First-principles data

Sr₃PbGe₂Se₈ [C2, monoclinic] by DFT (PBEsol) → V/N 28 Å³ per atom
Fe2Ge8As3P5 [P1] by DFT (r2SCAN) → V/N 18 Å³ per atom
Pd₆Cu₃AgSb₂ [Cm, monoclinic] by DFT (PBEsol) → V/N 15 Å³ per atom
SnSO₅ [C2/c, monoclinic] by DFT (PBEsol) → V/N 13 Å³ per atom
AgBC₄N₄ (silver tetracyanoborate) [P4̄3m, cubic] by DFT (PBEsol) → V/N 18 Å³ per atom
FeCo₂Ni₄ [R3m, rhombohedral] by MACE-MPA-0 (machine-learned potential) → V/N 11 Å³ per atom
MgZnGeSiAs4 [I-4] by DFT (PBEsol) → V/N 23 Å³ per atom
Ta₅W [Cmmm, orthorhombic] by EAM (force field) → V/N 18 Å³ per atom
RaN₂ [C2/c, monoclinic] by PET-MAD-S 1.6 (machine-learned potential) → V/N 20 Å³ per atom
Cd2SnGeAs4 [C2] by DFT (PBEsol) → V/N 26 Å³ per atom
Pt₂Ni₂CuRu₃ [I4mm, tetragonal] by DFT (PBEsol) → V/N 13 Å³ per atom
Ru2Co3Ni5Ag6 [P1] by DFT (PBEsol) → V/N 13 Å³ per atom
CaAgNi₄ [I4̄m2, tetragonal] by DFT (r2SCAN) → V/N 14 Å³ per atom
Sr5Ca [P-62m] by DFT (LDA) → V/N 47 Å³ per atom
Mg2Au3Ag4 [C2/m] by PET-OMat-S (machine-learned potential) → V/N 18 Å³ per atom
Ga₂ScAlO₆ [R3, rhombohedral] by DFT (r2SCAN) → V/N 10 Å³ per atom